Calculated properties

According to RPBE//rev-vdW-DF2, SiClOH(ads) → OH(ads) + SiCl(ads) on Mo3Si(110) with Si termination has an E_TS − E_IS, with the adsorbed reactant as initial state of 0.34 eV.
According to RPBE//rev-vdW-DF2, the decomposition of adsorbed TaCl3 to adsorbed TaCl2 and adsorbed Cl on the nitrogen-terminated (10-11) face of ε-TaN (remark: may be bound too weakly, as this method favours another spin) has an E_TS − E_IS, with the adsorbed reactant as initial state of 0.29 eV and an energy of the activated complex relative to the reactant in the gas phase of -3.88 eV.
According to r2SCAN+rVV10//rev-vdW-DF2, the reaction cyclo[CCCH2CH2CCCH2CH]* → cyclo[CCCH2CHCCCHCH2]* + H* on Rh(211) (remark: the same calculation in rev-vdW-DF2 missed its lab check; the slab's lower magnetic state isn't used) has an E_TS − E_IS, with the adsorbed reactant as initial state of 0.69 eV.
According to optB88-vdW//rev-vdW-DF2, the reaction SiOCH3* → CH3O* + Si* on Si-terminated HfSi(210) (axes b < c < a) (remark: the same calculation in rev-vdW-DF2 missed its lab check) has an E_TS − E_IS, with the adsorbed reactant as initial state of 0.42 eV.
According to optB88-vdW//rev-vdW-DF2, the reaction cyclo[CH(Si)CHCHCHCH]* → (Cp)* + Si* on Si-terminated hexagonal MoSi2(10-11) (remark: the same calculation in rev-vdW-DF2 missed its lab check) has an E_TS − E_IS, with the adsorbed reactant as initial state of 1.20 eV.
At the r2SCAN+rVV10//rev-vdW-DF2 level, the decomposition of surface-bound CH3C(C)OH to surface-bound CH2C(C)OH and hydrogen adatom on Cu(111) (remark: the same calculation in rev-vdW-DF2 missed its lab check) shows an E_TS − E_IS, with the adsorbed reactant as initial state of 1.64 eV.
At the r2SCAN+rVV10//rev-vdW-DF2 level, the dissociation of adsorbed RuH(PF3) into adsorbed Ru(PF3) and adsorbed H on the Ru/Si-terminated (110) surface of CsCl-type RuSi (remark: the same calculation in rev-vdW-DF2 missed its lab check) shows an E_TS − E_IS, with the adsorbed reactant as initial state of 0.69 eV.
At the r2SCAN+rVV10//rev-vdW-DF2 level, the reaction SiH3Cl* → SiH3* + Cl* on Si-terminated MnP-type RhSi(011) (axes b < a < c) (remark: the same calculation in rev-vdW-DF2 missed its lab check; the saddle is mainly another motion than the bond's breaking) shows an E_TS − E_IS, with the adsorbed reactant as initial state of 0.01 eV and an energy of the activated complex relative to the reactant in the gas phase of -0.68 eV.
According to optB88-vdW//rev-vdW-DF2, the decomposition of chemisorbed or physisorbed CH3OH to surface-bound CH2OH and H on Co/Si-terminated CoSi2(110) (remark: the same calculation in rev-vdW-DF2 missed its lab check) has an E_TS − E_IS, with the adsorbed reactant as initial state of 1.26 eV and an energy of the activated complex relative to the reactant in the gas phase of 0.54 eV.
According to optB88-vdW//rev-vdW-DF2, the reaction cyclo[C(CHCH)CHCHCHCHCH]* → cyclo[C(CHC)CHCHCHCHCH]* + H* on Ru(10-15) (remark: the same calculation in rev-vdW-DF2 missed its lab check) has an E_TS − E_IS, with the adsorbed reactant as initial state of 0.46 eV.
According to optB88-vdW//rev-vdW-DF2, the reaction MoH(Cp)* → MoH* + (Cp)* on Mo/N-terminated β-Mo2N(001) (remark: the same calculation in rev-vdW-DF2 missed its lab check; only an estimate, as no saddle converged) has an E_TS − E_IS, with the adsorbed reactant as initial state of 1.49 eV.
According to RPBE//rev-vdW-DF2, the reaction Al(CH3CH(CH2)CH3)Cl2* → AlCl2* + CH3CH(CH2)CH3* on Al-terminated Al3Ti(110) (remark: the saddle has no imaginary mode on a rigid slab) has an E_TS − E_IS, with the adsorbed reactant as initial state of 0.52 eV and an energy of the activated complex relative to the reactant in the gas phase of -0.24 eV.